r2SCAN run on cubic ScZrCo2 (space group No. 225) finished: ε_2 at 0.5 eV excluding the intraband (Drude) term = 25, ε_2 at 0.75 eV excluding the intraband (Drude) term = 11, ε_2 at 1 eV excluding the intraband (Drude) term = 5.9, ε_2 at 1.25 eV excluding the intraband (Drude) term = 9.5, ε_2 at 1.5 eV excluding the intraband (Drude) term = 14, ε_2 at 2 eV excluding the intraband (Drude) term = 16